crystal, case, method, remark, result
"(Li, Al)-codoped w-ZnO with Li on 25% and Al on 25% of cation sites", "stress-free, single Zn24Li12Al12O48 special quasirandom structure, lowest-barrier path found without constraints for polarization reversal in 48 formula units", HSE06 on r2SCAN+rVV10 geometries, not checked against measurements, switching barrier 30.3 meV per formula unit
wurtzite-type Al0.75Sc0.25N containing Zr at 6.25% of cation sites and charge-balancing cation vacancies at 2.08% of cation sites, "ε = 0% (biaxial), (0001) film, Al32Sc12Zr3N48 SQS supercell, collective wurtzite-to-wurtzite inversion via the layered-hexagonal geometry", r2SCAN+rVV10, not checked against measurements, "switching barrier 202.5 meV per formula unit; energy of the reversed state relative to the start, with the dopants left in place 9.7 meV per formula unit; spontaneous polarization (half the charge switched along c) 101.6 μC/cm²"
polar orthorhombic (Pca21) ZrO2 with Y on 3.12% of the cation sites and H on 1.56% of the anion sites, "σ = 0, Zr31YO63H SQS (one configuration), homogeneous P reversal through P4_2/nmc", r2SCAN, not checked against measurements, "switching barrier 39.0 meV per formula unit; energy of the reversed state relative to the start, with the dopants left in place 6.3 meV per formula unit; spontaneous polarization (half the charge switched along c) 49.5 μC/cm²"
polar orthorhombic (Pca21) HfO2 with Mg on 3.12% of the cation sites and compensating vacancies on 1.56% of the O sites, "(001) film at +2% biaxial strain, one quasi-random Hf31MgO63 cell, uniform polarization reversal with oxygen crossing the cation planes, through Pbcm", PBEsol, not checked against measurements, "switching barrier 164.6 meV per formula unit; energy of the reversed state relative to the start, with the dopants left in place 0.0 meV per formula unit; spontaneous polarization (half the charge switched along c) 69.1 μC/cm²"
polar orthorhombic (Pca21) ZrO2 with Y on 12.5% of the cation sites and W on 6.25% of the cation sites, "stress-free, one quasi-random Zr26Y4W2O64 cell, uniform polarization reversal through the tetragonal structure", PBEsol, not checked against measurements; the tetragonal structure is distorted, "switching barrier 20.2 meV per formula unit; energy of the reversed state relative to the start, with the dopants left in place -0.8 meV per formula unit; spontaneous polarization (half the charge switched along c) 49.7 μC/cm²"
polar orthorhombic (Pca21) Hf0.25Zr0.75O2 with Sr on 6.25% of the cation sites and compensating vacancies on 3.12% of the O sites, "stress-free, single Zr23Hf7Sr2O62 special quasirandom structure, lowest-barrier path found without constraints for polarization reversal in 32 formula units", HSE06 on r2SCAN+rVV10 geometries, not checked against measurements, switching barrier 33.8 meV per formula unit
polar orthorhombic (Pca21) Hf0.5Zr0.5O2 with Mg on 3.12% of the cation sites and compensating vacancies on 1.56% of the O sites, "uniform switching with polar-spacer interchange, (001) film, ε_biax = +1%, one quasirandom Zr16Hf15MgO63 cell", LDA, not checked against measurements, "switching barrier 41.0 meV per formula unit; energy of the reversed state relative to the start, with the dopants left in place 16.6 meV per formula unit; spontaneous polarization (half the charge switched along c) 50.1 μC/cm²"
polar orthorhombic (Pca21) HfO2 with Sn on 6.25% of the cation sites, "(111) film at +2% biaxial strain, one quasi-random Hf30Sn2O64 cell, lowest unconstrained path found for polarization reversal in 32 formula units", LDA, not checked against measurements, switching barrier 37.1 meV per formula unit